Calculated properties

Ge6TiW2 (C222, #21), (201) slab by r2SCAN meta-GGA => surface energy 1.21 J/m2
C4N3Zr8 (C2/m, #12), (010) slab by r2SCAN meta-GGA => surface energy 1.71 J/m2
Ag6BaGe2 (P4/mmm, #123), (103) slab by r2SCAN+rVV10 => surface energy 1.03 J/m2
BCuS2 (I-42d, #122), (110) slab by r2SCAN meta-GGA => surface energy 0.36 J/m2
Br2PtTe (P-1, #2), (001) slab by r2SCAN+rVV10 => surface energy 0.17 J/m2
In7GeIrO8 (F-43m), (111) surface by r2SCAN+rVV10 => surface energy 0.84 J/m2
Ni4P2Ta (P4_2/mnm, #136), (110) slab, NM calculation by r2SCAN meta-GGA => surface energy 2.05 J/m2
Ruddlesden–Popper Al2Nd2O7Sr, (101) slab by r2SCAN+rVV10 => surface energy 1.76 J/m2
ordered Sc0.5Ga0.5N (Pmc2_1, #26), (110) slab by r2SCAN meta-GGA => surface energy 1.51 J/m2
BeP2Si (I-42d, #122), (110) slab by r2SCAN meta-GGA => surface energy 1.21 J/m2
Ge2Y (Cmmm, #65), (170) slab by r2SCAN meta-GGA => surface energy 0.71 J/m2
C6N6O3 (P2_1, #4), (001) slab by r2SCAN+rVV10 => surface energy 0.14 J/m2